Formula	Space group	Method	Result
C₁₉H₂₄Cl₂N₂O₉	#1	r2SCAN+rVV10	elastic constant C24 -3.2 GPa; elastic constant C25 -1.4 GPa; elastic constant C26 1.0 GPa; elastic constant C34 -3.3 GPa; elastic constant C35 -2.9 GPa; elastic constant C36 0.2 GPa
MnNaSi₂O₆ clinopyroxene	-	r2SCAN+U	elastic constant C46 0.5 GPa
Sn₃Ag₂Se₄	#12	r2SCAN+rVV10	elastic constant C46 17.0 GPa
In₃AuCa₂	#25	r2SCAN	elastic constant C44 37.4 GPa; elastic constant C55 24.0 GPa; elastic constant C66 27.2 GPa